DFT results

crystal  system  theory  remark  ¹⁷O quadrupole coupling constant (C_Q) [MHz]
amorphous InGaZnO4  O atom (bonded to 1 In, 2 Ga and 1 Zn; to 2 Ga and 1 Zn without the defect; 2.32 Å from the defect) at interstitial H (charge -1; as a hydroxyl; nearest metals Zn at 2.3 Å, Zn at 2.5 Å, Ga at 2.6 Å, Zn at 2.6 Å and Ga at 2.7 Å)  HSE06 on r2SCAN geometries  such values missed their lab check; a learned potential made the glass; metals trap two of the electrons, and in HSE06 such forms are almost never as stable as charge +1  3.01